When the (100) surface of Ag2MgGeSe4 in I-4, tetragonal (slab thickness = 8.9 Å) is calculated with HSE, the calculated band gap is 2.04 eV.
When the (10-10) surface of Al6MnSi2 in P-62m, hexagonal (slab thickness = 5.9 Å) is calculated with HSE, the calculated band gap is 0.00 eV.